Calculated properties

At the HSE06 hybrid DFT level, Pb5SrTe6 in C2/m, no. 12 shows a smallest first-neighbour distance of strontium of 3.309 Å and a maximum distance from Sr to its first-shell neighbors of 3.317 Å.

At the HSE06 hybrid DFT level, Sn3Si3N8 in C2 shows a cell volume per atom of 12.0 Å3/atom.

At the AM05 level, NbTi2Te4 in C2/m, no. 12 (+2.25% biaxial strain in the (001) plane) shows a magnetic moment of 0.00 μB/atom.

According to vdW-DF2, Ga4Ca2Sr in Immm, no. 71 has a cell volume per atom of 28.3 Å3/atom.

At the DFT (PBEsol) level, YSc3Sb3Te in Imma shows a ΔH_f of -1.08 eV/atom.

According to r2SCAN meta-GGA, HfBe2 in P6/mmm, no. 191 (+2.25% uniaxial strain along [11-20], other dimensions held) has a theoretical electronic band gap of 0.00 eV.

At the rVV10 level, NbRu2Al6 in Fmmm shows a density of states N(E) averaged over approximately E_F ± 0.2 eV of 0.800 states/eV per atom, a degree of spin polarisation around E_F of -1.91 % and a largest on-site spin moment of 0.380 Bohr magnetons.

At the SevenNet-l3i5 (machine-learned potential) level, BiLuO2 in R-3m, no. 166 (+1.5% uniaxial strain along [0001], other dimensions held) shows a strain energy of 3.113 meV atom⁻¹ and a uniaxial stress σ (positive in tension) of 3.757 GPa.

At the DFT-LDA level, PdMoTiTa in P4mm, no. 99 (+3% shear strain between [100] and [001]) shows a density of states N(E) averaged over approximately E_F ± 0.2 eV of 0.771 states/eV per atom, an average electron speed at the Fermi level of 3.513 10⁵ m/s, a strain energy of 2.855 meV atom⁻¹ and a shear component of the stress tensor of 1.922 GPa.

At the DFT (PBEsol) level, Pb6S5 in C2/m, no. 12 shows a density of states N(E) averaged over approximately E_F ± 0.4 eV of 0.206 states/eV per atom.

According to rVV10, Sr3In2O4Te2 in R-3m (at 6 GPa) has a lattice constant a of 3.602 Å, a c-axis lattice parameter of 56.08 Å, a mass density of 6.417 g/cm^3, an average nearest-neighbor distance ⟨d_NN⟩ of 2.636 Å, a smallest first-neighbour distance of strontium of 2.511 Å and a maximum distance from Sr to its first-shell neighbors of 2.548 Å.

According to HSE03, Al3In5N4Sb4 in R3m, no. 160 has a density of states N(E) averaged over approximately E_F ± 0.4 eV of 0.281 states/eV per atom.

According to PBEsol+SOC, RhCo4 in I4/m, no. 87 (at 16 GPa) has a magnetic moment of 1.31 μB/atom.

According to HSE06 hybrid DFT, Ni6AgCu in C2/m has a theoretical electronic band gap of 0.00 eV.

According to r²SCAN+rVV10, ZrFe4Hf in F-43m, no. 216 (-2% uniaxial strain along [001]) has a cell volume per atom of 14.4 Å3/atom.

According to mTASK, VGdO4 in I4_1/amd, no. 141 has a magnetic moment of 1.17 μB/atom.

According to DFT (PBEsol), NbLu3O7 in Pnma, no. 62 has an incompressibility of 146 GPa.

According to DFT (PBEsol), AgAu in P2_1/m, no. 11 has a cell volume per atom of 16.8 Å3/atom.

At the HSE06 hybrid DFT level, Al2Mn2Ba in I4/mmm, no. 139 shows a softest optical mode frequency at q = 0 (negative if unstable) of 93.96 cm⁻¹.

According to r2SCAN meta-GGA, HfCo6Sn in P4/mmm (remark: doubtful) has a cell volume per atom of 13.1 Å3/atom.

At the MACE-MPA-0 (machine-learned potential) level, GaLa2O2 in I4/mmm, no. 139 shows a shear modulus (VRH average) of 23.85 GPa, an E_Hill of 61.55 GPa, a C11 of 114.8 GPa, a C12 of 21.88 GPa, a C13 of 32.68 GPa and a C33 of 55.81 GPa.

According to DFT-LDA, FeGaZn3O6 in R3m, no. 160 (remark: doubtful: it includes the strain energy of another functional's geometry) has a ΔH_f of -1.76 eV/atom.

At the DFT (PBEsol) level, LaPd2Al2 in P4/nmm (+1.5% biaxial strain in the (001) plane, other dimensions held) shows a density of states N(E) averaged over approximately E_F ± 0.2 eV of 0.710 states/eV per atom.

At the r2SCAN meta-GGA level, TiSSe in I2_12_12_1, no. 24 shows a directional harmonic mean hole mass ⟨1/m_h*⟩⁻¹ of 0.998 m₀.